DFT results

Calculations on FeGeO₃ clinopyroxene (C2/c, #15) with r²SCAN+U yield a heat of formation of -1.77 eV atom⁻¹.